Computed values

| Crystal | Symmetry | Method | Cohesive energy by diffusion Monte Carlo [eV per atom] | lab value |
|---|---|---|---|---|
| KClF4 | I4/mcm | diffusion Monte Carlo on cohesion (with LDA's fixed nodes) | 2.28 | - |
| CaCdF4 | P4/mmm | diffusion Monte Carlo on cohesion (with LDA's fixed nodes) | 4.49 | - |
| CaMg2Sb2 | P-3m1 | diffusion Monte Carlo on cohesion (with LDA's fixed nodes) | 2.89 | - |
| hexagonal sodium antimonide | P6_3/mmc | diffusion Monte Carlo on cohesion (with LDA's fixed nodes) | 2.05 | - |
| Be3As2 | I-42d | diffusion Monte Carlo on cohesion (with LDA's fixed nodes) | 3.31 | - |
| SrBe3O4 | P-62c | diffusion Monte Carlo on cohesion (with LDA's fixed nodes) | 5.88 | - |
| beryllium telluride | F-43m | diffusion Monte Carlo on cohesion (with LDA's fixed nodes) | 3.41 | cohesive energy 661 kJ/mol, or 3.43 eV per atom (heats of formation) |
| CdClF | P213 | diffusion Monte Carlo on cohesion (with LDA's fixed nodes) | 2.91 | - |
| CH3I | Pnma | diffusion Monte Carlo on cohesion (with LDA's fixed nodes) | 3.35 | - |
| AlLi3SiO5 | Pna2_1 | diffusion Monte Carlo on cohesion (with LDA's fixed nodes) | 5.60 | - |
| BeNaSb | P6_3/mmc | diffusion Monte Carlo on cohesion (with LDA's fixed nodes) | 2.62 | - |
| Cs3SeF | Pm-3m | diffusion Monte Carlo on cohesion (with LDA's fixed nodes) | 3.02 | - |
| BeB7 | Ima2 | diffusion Monte Carlo on cohesion (with LDA's fixed nodes) | 5.74 | - |
| alpha-beryllium iodide | - | diffusion Monte Carlo on cohesion (with LDA's fixed nodes) | 2.72 | BeI2 (phase not stated): cohesive energy 2.52 eV per atom (heats of formation) |
| SrNa4SI4 | Pmmn | diffusion Monte Carlo on cohesion (with LDA's fixed nodes) | 3.12 | - |
| calcite calcium carbonate | R-3c | diffusion Monte Carlo on cohesion (with LDA's fixed nodes) | 5.98 | cohesive energy 2849.3 kJ/mol, or 5.9062 eV per atom (298 K, enthalpy of atomisation at 298.15 K) |